First-principles data

Zr replacing Cu at the Σ5 (310) symmetric tilt boundary about [001] in the θ phase CuAl$_{2}$, solute on the Cu site 1.4 Å away from the interface plane, boundary area of 0.91 nm² per solute atom / r2SCAN (remark: not checked against measurements; a lower, rearranged form isn't counted; may depend strongly on the coverage) / segregation energy relative to a substitutional site in bulk CuAl$_{2}$ (negative = favorable segregation) -1.41 eV